First-principles data

Compound  System  Method  Remark  Greatest depth of the Ar (below the host's highest atom, negative above it) [Å]  Closest approach of the projectile to any Ga atom [Å]  Closest approach of the projectile to any N atom [Å]  Greatest recoil energy of any of the slab's Ga atoms [eV]  Greatest recoil energy of any of the slab's N atoms [eV]
bare (10-10)-oriented GaN surface  one impact of a neutral 15 eV Ar atom, incident along the normal, aimed at a point 0.1 Å from the middle of the widest gap between the top atoms, on a line that passes 1.64 Å from N at the top and 1.73 Å from Ga 0.3 Å below the top, slab at 0 K  r2SCAN molecular dynamics  one trajectory, not a mean  -0.11  1.80  2.05  1.87  0.75